Computed values

We ran optB86b-vdW on r2SCAN geometries on Sc impurity in HfN [Fm-3m] (chemical potentials bounded by the elemental phases or spontaneous vacancy formation, competing compounds not considered) (remark: the same calculation in r2SCAN missed its lab check) and found that its equilibrium activation energy Q for diffusion via Hf vacancies in the Hf-rich limit, measured from its lowest-energy site is 6.36 eV and its Q (V_Hf mechanism, equilibrium, N-rich, from the most stable site) is 4.70 eV. We ran PBEsol on r2SCAN geometries on Ta impurity in HfB2 [P6/mmm] (chemical potentials bounded by the elemental phases or spontaneous vacancy formation, competing compounds not considered) (remark: the same calculation in r2SCAN missed its lab check; may not be converged with the cell's size; this route is in doubt) and found that its equilibrium activation energy Q for diffusion via Hf vacancies in the Hf-rich limit, measured from its lowest-energy site is 12.22 eV and its Q (V_Hf mechanism, equilibrium, B-rich, from the most stable site) is 8.98 eV.